Simulation summary

one fluorine atom introduced into the amorphous Mo₂C structure (mean of the supercells, without zero-point correction) was studied in RPBE on rescaled r²SCAN geometries (remark: not checked against measurements; a most stable site has a host atom moved to another place, and a lower one may have been missed; an unconverged hop may be higher; a site's energy may be too low, if the glass itself settled; for H in metallic glasses such barriers are mostly above the measured ones; a learned potential made the glass), where its diffusion activation energy ED equals 2.08 eV. hcp-Ru STGB (10-13)[1-210] with Si solute (replacing ruthenium 3.6 Å from the grain-boundary plane, one solute atom for every 0.67 nm²) was studied in r²SCAN (remark: this method missed its lab check), where its segregation energy ΔE_seg from a bulk Ru substitutional site (negative if bound) equals 0.03 eV.